First-principles data

oxygen vacancy near the a-ZrO2/a-Al2O3 interface, within a-ZrO2, 5.6 Å beyond interface 2, first shell of 3 Zr | HSE (remark: one site in one model; shallow levels aren't counted; a nearby site is lower; a lower state of another sort isn't counted; the defect moves or rebonds away from this site; includes a wider rearrangement of the stack; a lower structure may be missing) | stable charge state at the VBM of amorphous ZrO2 2 e | stable charge q with the Fermi energy at the amorphous ZrO2 conduction-band edge 0.00 e
oxygen vacancy near the a-ZrO2/a-SiO2 interface, within a-ZrO2, 5.6 Å beyond interface 1, first shell of 3 Zr | r²SCAN (remark: one site in one model; shallow levels aren't counted; a lower structure may be missing) | stable charge state at the VBM of amorphous ZrO2 2 e | stable charge q with the Fermi energy at the amorphous ZrO2 conduction-band edge 0.00 e